Computed values

With DFT-r2SCAN, we obtain for La$_{3}$Pd$_{6}$Ag$_{2}$ (space group Im-3m) a main component V$_{zz}$ of the EFG tensor at La of 6.44 ×10²¹ V/m², an asymmetry parameter of the electric field gradient at La of 0.00, a magnitude of C$_{Q}$(La) of 32.1 MHz, a highest nuclear quadrupole resonance frequency of lanthanum of 6.88 MHz, a main component V$_{zz}$ of the EFG tensor at Pd of 12.6 ×10²¹ V/m² and an asymmetry parameter of the electric field gradient at Pd of 0.98.
With DFT-r2SCAN, we obtain for Nb6GaC4 (space group Cmcm) a main component V$_{zz}$ of the EFG tensor at Ga of -1.44 ×10²¹ V/m², an asymmetry parameter of the electric field gradient at Ga of 0.45, a magnitude of C$_{Q}$(Ga) of 5.96 MHz and a highest nuclear quadrupole resonance frequency of gallium of 3.08 MHz.
With DFT-r2SCAN, we obtain for MgNi$_{2}$As$_{2}$ (space group C2/m) a main component V$_{zz}$ of the EFG tensor at Mg of -1.57 ×10²¹ V/m², an asymmetry parameter of the electric field gradient at Mg of 0.50, a magnitude of C$_{Q}$(Mg) of 7.56 MHz, a highest nuclear quadrupole resonance frequency of magnesium of 2.17 MHz, a main component V$_{zz}$ of the EFG tensor at Ni of -1.59 ×10²¹ V/m² and an asymmetry parameter of the electric field gradient at Ni of 0.78.
With r²SCAN+rVV10, we obtain for Bi3Se2S2 (space group C2/m) a main component V$_{zz}$ of the EFG tensor at Se of -13.3 ×10²¹ V/m², an asymmetry parameter of the electric field gradient at Se of 0.28, a main component V$_{zz}$ of the EFG tensor at S of -3.73 ×10²¹ V/m², an asymmetry parameter of the electric field gradient at S of 0.18, a magnitude of C$_{Q}$(S) of 6.26 MHz and a highest nuclear quadrupole resonance frequency of sulfur of 3.15 MHz.
With DFT-r2SCAN, we obtain for Ni$_{3}$Rh$_{3}$Zn (space group R-3) a main component V$_{zz}$ of the EFG tensor at Ni of 2.25 ×10²¹ V/m², an asymmetry parameter of the electric field gradient at Ni of 0.12, a magnitude of C$_{Q}$(Ni) of 8.80 MHz, a highest nuclear quadrupole resonance frequency of nickel of 4.41 MHz, a main component V$_{zz}$ of the EFG tensor at Rh of 1.66 ×10²¹ V/m² and an asymmetry parameter of the electric field gradient at Rh of 0.28.
Calculations on Cd3PCl3 (space group Pnma) with r²SCAN+rVV10 yield a main component V$_{zz}$ of the EFG tensor at P of 1.42 ×10²¹ V/m² and an asymmetry parameter of the electric field gradient at P of 0.05.
Calculations on usovite-type Ba$_{2}$CaCoV$_{2}$F$_{14}$ with r²SCAN+U yield a main component V$_{zz}$ of the EFG tensor at Ba of 4.72 ×10²¹ V/m², an asymmetry parameter of the electric field gradient at Ba of 0.61, a magnitude of C$_{Q}$(Ba) of 26.9 MHz, a highest nuclear quadrupole resonance frequency of barium of 14.3 MHz, a main component V$_{zz}$ of the EFG tensor at Ca of -3.22 ×10²¹ V/m² and an asymmetry parameter of the electric field gradient at Ca of 0.84.
With DFT-r2SCAN, we obtain for ZnIn$_{7}$ (space group Fm-3m) a main component V$_{zz}$ of the EFG tensor at Zn of 0.00 ×10²¹ V/m².
With DFT-r2SCAN, we obtain for Sc3CoGa5 (space group Amm2) a main component V$_{zz}$ of the EFG tensor at Co of -1.91 ×10²¹ V/m², an asymmetry parameter of the electric field gradient at Co of 0.69, a magnitude of C$_{Q}$(Co) of 19.4 MHz and a highest nuclear quadrupole resonance frequency of cobalt of 3.95 MHz.
With DFT-r2SCAN, we obtain for LiCl (space group P6$_{3}$mc) a main component V$_{zz}$ of the EFG tensor at Li of 0.006 ×10²¹ V/m², an asymmetry parameter of the electric field gradient at Li of 0.00, a magnitude of C$_{Q}$(Li) of 0.0059 MHz, a highest nuclear quadrupole resonance frequency of lithium of 0.0029 MHz, a main component V$_{zz}$ of the EFG tensor at Cl of -0.127 ×10²¹ V/m² and an asymmetry parameter of the electric field gradient at Cl of 0.00.
Calculations on BaMn$_{2}$Ga$_{9}$ (space group P6/mmm) with DFT-r2SCAN yield a main component V$_{zz}$ of the EFG tensor at Ba of 0.79 ×10²¹ V/m², an asymmetry parameter of the electric field gradient at Ba of 0.00, a magnitude of C$_{Q}$(Ba) of 4.50 MHz, a highest nuclear quadrupole resonance frequency of barium of 2.25 MHz, a main component V$_{zz}$ of the EFG tensor at Mn of 3.51 ×10²¹ V/m² and an asymmetry parameter of the electric field gradient at Mn of 0.00.
With DFT-r2SCAN, we obtain for WMoCr2 (space group P4/mmm) a main component V$_{zz}$ of the EFG tensor at W of -0.11 ×10²¹ V/m², an asymmetry parameter of the electric field gradient at W of 0.00, a main component V$_{zz}$ of the EFG tensor at Mo of -0.01 ×10²¹ V/m² and a main component V$_{zz}$ of the EFG tensor at Cr of 0.02 ×10²¹ V/m².
Calculations on HgC$_{12}$N$_{6}$H$_{8}$Cl$_{2}$ (space group P-1) with r²SCAN+rVV10 yield a main component V$_{zz}$ of the EFG tensor at Cl of 18.1 ×10²¹ V/m², an asymmetry parameter of the electric field gradient at Cl of 0.09, a magnitude of C$_{Q}$(Cl) of 35.7 MHz and a highest nuclear quadrupole resonance frequency of chlorine of 17.9 MHz.
With DFT-r2SCAN, we obtain for FePd$_{3}$ (space group P6$_{3}$/mmc) a main component V$_{zz}$ of the EFG tensor at Fe of -1.45 ×10²¹ V/m², an asymmetry parameter of the electric field gradient at Fe of 0.00, a main component V$_{zz}$ of the EFG tensor at Pd of 1.59 ×10²¹ V/m², an asymmetry parameter of the electric field gradient at Pd of 0.72, a magnitude of C$_{Q}$(Pd) of 25.4 MHz and a highest nuclear quadrupole resonance frequency of palladium of 7.04 MHz.
With DFT-r2SCAN, we obtain for Zr2Ni2Sn (space group P4/mbm) a main component V$_{zz}$ of the EFG tensor at Zr of 7.14 ×10²¹ V/m², an asymmetry parameter of the electric field gradient at Zr of 0.84, a magnitude of C$_{Q}$(Zr) of 30.4 MHz, a highest nuclear quadrupole resonance frequency of zirconium of 8.25 MHz, a main component V$_{zz}$ of the EFG tensor at Ni of -3.39 ×10²¹ V/m² and an asymmetry parameter of the electric field gradient at Ni of 0.73.
Calculations on Zr$_{6}$Cu$_{7}$Zn$_{16}$ (space group Fm-3m) with DFT-r2SCAN yield a main component V$_{zz}$ of the EFG tensor at Zr of 9.16 ×10²¹ V/m², an asymmetry parameter of the electric field gradient at Zr of 0.00, a magnitude of C$_{Q}$(Zr) of 39.0 MHz and a highest nuclear quadrupole resonance frequency of zirconium of 11.7 MHz.